Simulation summary

According to GGA-PBEsol, the point defect Ni_Pd in Nb-V-Pd compound Nb6VPd (space group I4/mmm) (1 in 4) has a N(E) within ~0.4 eV of EF of 1.040 states/eV per atom.
At the HSE06 level, the point defect Pb_Ru in Ru-Al compound RuAl2 (space group I4/mmm) (1 in 16) (remark: doubtful: it includes the strain energy of another functional's geometry) shows a substitution energy of 7.1 eV.
According to HSE03, Mn2Fe4CoNiPd4 (space group Pmm2) has a net magnetization of 2.1 Bohr magnetons per atom.
At the HSEsol level, ordered Sr0.5Ca0.5Pd2In (space group P-6m2) shows a N(E) within ~0.4 eV of EF of 0.396 states/eV per atom.
According to r²SCAN+D3(BJ)-ATM+SOC, the point defect La_Ta (site 2 of 2) in 1T'-tantalum ditelluride (16.7% La) has a N(E) within ~0.4 eV of EF of 0.538 states/eV per atom.
At the HSE06 level, the (10-10) facet of RbTlI2 (rubidium thallium iodide) (space group R-3m) (7.2 Å film) shows a calculated Eg of 3.3 eV.
According to mBEEF, In3GaAl2N4P2 (space group C2) (remark: doubtful: it includes the strain energy of another functional's geometry) has an E_mix (ref. Ga2AlN2P and In2AlN2P, both Imm2) of 11.08 meV/atom.
According to r²SCAN, the (010) facet of Ag-In-Sn compound Ag5In2Sn2 (space group P-1) (20.3 Å film) has a specific surface energy of 0.6 J m-2.
According to r²SCAN, Sr2UCuAgS5 (space group Cm) has a highest spin moment of any atom of 2.083 μB.
According to MACE-MPA-0 (machine-learned potential), the point defect Ni_Cu in AgCuHgGeS4 (space group I-4) (1 in 4) has a substitution energy of 0.3 eV.
At the LDA level, a 2D form of ordered SnS1.6Se0.4 (space group C2/m) (1 layer) shows an electron affinity (EA) of 5.5 eV.
According to HSE06, the neutral point defect C_i in Ni-Cu compound Ni2Cu13 (space group P-1) (30-atom cell, Cu-rich) (remark: doubtful: it includes the strain energy of another functional's geometry) has a formation enthalpy of 2.7 eV.
According to HISS, a neutral Ta-on-Nb antisite in TaNbGe4 (space group C2/m) (48-atom cell) has a N(E) within ~0.4 eV of EF of 0.224 states/eV per atom.
At the WC level, ordered GeS0.5Se0.25Te0.25 (010) (space group P21/m) (9.8 Å film) shows an electron affinity (EA) of 4.1 eV.
At the GGA-PBEsol level, Ag2GaGeTe4 (space group I-4) shows a N(E) within ~0.4 eV of EF of 0.313 states/eV per atom.
At the GGA-PBEsol level, Ta substituting for Ni in Ni (space group Fm-3m) (1 in 27) shows a N(E) within ~0.4 eV of EF of 1.452 states/eV per atom, a near-EF spin polarization of -51.35 %, a net spin magnetization integrated over the cell of 12.12 μB and a highest spin moment of any atom of 0.605 μB.
At the MACE-MPA-0 (machine-learned potential) level, the (10-10) facet of Mo-Co compound MoCo2 (space group P63/mmc) (8.0 Å film) shows a specific surface energy of 2.5 J m-2.
At the r²SCAN level, Al substituting for Sn in a sheet of ZrSnS2Se2 (under -0.5% of biaxial strain in its plane, 25% Al) shows a N(E) within ~0.4 eV of EF of 0.315 states/eV per atom.
At the r²SCAN level, YRu2CP (space group Cmcm) shows a length of lattice vector a of 3.773 Å, a lattice constant b of 10.97 Å, a unit-cell parameter c of 7.032 Å, a crystal density of 7.620 g/cc, an average nearest-neighbor distance of 2.120 Å and an average bond length from C to its 2 closest atoms of 1.854 Å.
At the PET-MAD-S 1.6 (machine-learned potential) level, the point defect Sb_S (site 3 of 8) in NbSn3S8 (niobium tin sulfide) (space group P3m1) (1 in 24) (remark: doubtful: it includes the strain energy of another functional's geometry) shows a substitution energy of 2.3 eV.
At the r²SCAN level, Ag substituting for Y in AlB2-type YB2 (space group P6/mmm) (1 in 8) shows a length of lattice vector a of 3.258 Å, a unit-cell parameter c of 3.876 Å, an average distance from the dopant site to its 12 nearest neighbors of 2.718 Å and a change in cell volume per atom of -2.217 %.
According to LDA, the (11-20) facet of CsNiBr3 (cesium nickel tribromide) (space group P63/mmc) (7.4 Å film) has a net magnetization of 0.4 Bohr magnetons per atom.
According to PET-OMat-S (machine-learned potential), ZrNbFe2AsP (space group Pmn21) has an E_form of -0.8 eV atom⁻¹.
At the r²SCAN level, Ca substituting for Y in YSi2 (space group P6/mmm) (1 in 8) shows a substitution energy of 0.7 eV.